Simulation summary

bcc Fe (Im-3m), (001) surface, 4.2 Å film
functional: PBE
electronic DOS in a window of about ±0.2 eV centered on the Fermi energy: 1.171 states/eV per atom
degree of spin polarisation around EF: -70.86 %
largest on-site spin moment: 3.070 μB

AlNO4 (I-4), (100) surface, 9.2 Å film
functional: PBE
mean nearest-neighbour distance: 1.417 angstrom
separation of the film's two opposite outermost atomic planes: 10.88 angstrom
separation of the closest pair of atoms: 1.209 angstrom

WMo6 (C2/m), (110) surface, 8.7 Å film
functional: r²SCAN
electronic DOS in a window of about ±0.2 eV centered on the Fermi energy: 0.859 states/eV per atom

Al5As4P (#160), germanium-for-phosphorus substitution (Ge(P)), substituted fraction x = 1/4
functional: RPBE
calculated maximum gap around the Fermi energy: 1.248 eV
calculated energy of the lowest unoccupied state relative to the highest occupied state: 0.000 eV

Ge3N8Si3 (#159), tin-for-silicon substitution (Sn(Si)), substituted fraction x = 1/6
functional: PET-OMat-S (machine-learned potential)
substitutional energy: 3.92 eV

LiAgCl2 (R-3m), (11-20) surface, 5.6 Å film
functional: PBE0@PBE
E_vac − E_CBM: 2.37 eV

wurtzite InN (P63mc), (11-20) surface, 7.2 Å film
functional: PBE
specific surface energy: 1.25 J/m2

CdPbSSe (11-20) (#160), 6.1 Å thick layer
functional: HSE06@PBE
calculated VBM–CBM gap: 2.21 eV

O4SiSn (#65), neutral silicon antisite on the tin site (Si(Sn)), 24-atom host supercell
functional: HSE06@PBE
calculated maximum gap around the Fermi energy: 3.576 eV
calculated energy of the lowest unoccupied state relative to the highest occupied state: 3.576 eV

hcp elemental lithium (#194), neutral hydrogen interstitial (H(i)), 48-atom host supercell
functional: revTPSS
electronic DOS in a window of about ±0.4 eV centered on the Fermi energy: 0.422 states/eV per atom

CuGaSSe (11-20) (#156), 5.9 Å thick layer
functional: PBE
specific surface energy: 0.19 J/m2

Ge2NiPtTi2 (11-20) (#160), 8.1 Å thick layer
functional: MACE-MPA-0 (machine-learned potential)
specific surface energy: 1.66 J/m2

β-bismuth(I) iodide, neutral vacant iodine site (Va(I)) (site 2 of 2), 24-atom supercell, Bi-rich conditions
functional: MACE-MPA-0+D3(BJ) (machine-learned potential)
formation energy: 0.96 eV

InSSbTe2 (#160), nanosheet, 1 monolayer
functional: PBEsol+D3
remark: doubtful: it includes the strain energy of another functional's geometry
E_form: -0.15 eV atom⁻¹

GeSeSn4Te4 (11-20) (#160), 4.3 Å thick layer
functional: WC
calculated minimum vertical band gap: 0.954 eV

NbTe4W (#31)
functional: PBE+D3(BJ)
E_form: -0.27 eV atom⁻¹